First-principles data

KTaP2O6(P2O7) [P212121], H at an interstitial site / DD-RSH-CAM / donor level (1+/0) above E_v 6.04 eV / donor level (1+/0) below E_c 2.01 eV / acceptor level (0/1−) above E_v 7.16 eV / acceptor level (0/1−) below E_c 0.89 eV
perovskite yttrium orthoscandate, substitutional Mg impurity at the Y site / r2SCAN with HSE06 band edges / no. of unpaired e⁻ (charge +1) 0.00 / no. of unpaired e⁻ (charge 0) 1 / no. of unpaired e⁻ (charge -1) 0.00